DFT results

- Y5GeTe4 (I4/m), (001) surface, 9.0 Å film: DFT (LDA) work function 3.42 eV
- GeSi2 (Amm2), neutral Si vacancy (site 4 of 4), 36-atom cell, Ge-rich: vdW-DF-C09 (remark: doubtful: it includes the strain energy of another functional's geometry) formation energy 2.87 eV
- Nb₂RuCo₃ (P6₃/mmc), Ru-site Ir, 1/6 substitution: r2SCAN+rVV10 density of states within about 0.4 eV of the Fermi level 1.132 states/eV per atom, spin polarisation near the Fermi level -12.96 %, net spin moment of the cell 27.56 μB, largest spin moment on one atom 1.603 μB
- Mg3HgSe4 (P-43m): hybrid DFT (HSE06) volume 27.0 Å³ per atom